Zn3Sc2O6 [R3m, #160]; SevenNet-l3i5 (machine-learned potential); lowest optical phonon at the zone centre (negative if imaginary): 63.27 cm⁻¹